Calculated properties

r2SCAN+rVV10 predicts that an isolated Zr adatom on Cu(110) has a distance to the nearest Cu atom (at the easiest hop's saddle) of 2.44 Å, a height above the clean surface's outermost atom (at the easiest hop's saddle) of 1.23 Å, a Bader charge (at the easiest hop's saddle) of 1.25 e and a magnitude of its Hirshfeld spin moment (at the easiest hop's saddle) of 0.00 μB.